Calculations on amorphous Ga2O3 on InGaAs2 with r²SCAN (remark: a learned potential made the glass; this method failed its lab check) yield a dielectric film density of 4.987 g/cm³ and an electronic dielectric constant of the gate insulator of 3.396. With r²SCAN+rVV10, we obtain for hexagonal MoS2(0001) on top of Ca2SnO4(010) a work of separation of 0.57 J/m², a shortest interfacial contact distance of 3.11 Å and a dipole potential step across the interface of 0.80 eV. Calculations on VB2(10-12) on top of NiF2(100) with r²SCAN+rVV10 (remark: this method failed a lab check: work of separation) yield a work of separation of 1.31 J/m². With a dielectric-dependent hybrid with spin–orbit coupling, we obtain for the interface of LaAl0.75Sc0.25O3 with Ba0.5Sr0.5Hf0.25Ti0.75O3 on a (001) K0.5Na0.5NbO3 substrate a ΔEv (LaAl0.75Sc0.25O3 relative to Ba0.5Sr0.5Hf0.25Ti0.75O3) of -0.076 eV, a computed Eg(LaAl0.75Sc0.25O3) of 6.035 eV and a computed Eg(Ba0.5Sr0.5Hf0.25Ti0.75O3) of 3.593 eV. Calculations on YSe(100) on top of AlGaAs2(001) [zincblende (100)] with r²SCAN+rVV10 yield a shortest interfacial contact distance of 2.86 Å and a dipole potential step across the interface of -0.92 eV. Calculations on a film of K2Se(110) on BP(110) with r²SCAN+rVV10 with HSE06 band edges yield a ΔEv (K2Se relative to BP) of -1.28 eV and a ΔEc (K2Se relative to BP) of -0.27 eV. Calculations on S substituting for Si at the CoSi2(110)/Si(110) interface (1.59×10¹⁴ atoms/cm²) with r²SCAN (remark: the contact is strongly strained; an idealized interface; this method failed its lab check) yield a total energy with the impurity replacing Si in the first atomic layer of CoSi2 minus that with it at the main interface site of 0.34 eV, an energy for Si-site substitution in the CoSi2 interior with respect to the main interfacial site of 0.74 eV and an energy for Co-site substitution in the CoSi2 interior with respect to the main interfacial site of 0.64 eV. Calculations on the interface of BiLuO3 with Ba0.5Pb0.5ZrO3 on a (001) Ba0.5Pb0.5ZrO3 substrate with a dielectric-dependent hybrid with spin–orbit coupling yield a ΔEv (BiLuO3 relative to Ba0.5Pb0.5ZrO3) of 0.366 eV, a computed Eg(BiLuO3) of 3.556 eV and a computed Eg(Ba0.5Pb0.5ZrO3) of 4.388 eV. With r²SCAN+rVV10, we obtain for PtSb(10-10) on top of cubic ZnS(100) a shortest interfacial contact distance of 2.56 Å and a dipole potential step across the interface of -0.18 eV. Calculations on Fm-3m Th(100) on Fd-3m C(100) with r²SCAN+rVV10 (remark: this method failed a lab check: work of separation) yield a work of separation of 4.66 J/m². With r²SCAN+rVV10, we obtain for Ar(100) on top of AgCl(100) a work of separation of 0.14 J/m², a shortest interfacial contact distance of 3.45 Å and a dipole potential step across the interface of -0.24 eV. Calculations on AlB2-type YSi2(10-10) on top of CaZrO3(010) with r²SCAN+rVV10 with HSE06 band edges (remark: this method failed a lab check: a barrier's change between two metals on one substrate) yield an electron Schottky barrier of 1.95 eV and a hole Schottky barrier of 3.69 eV.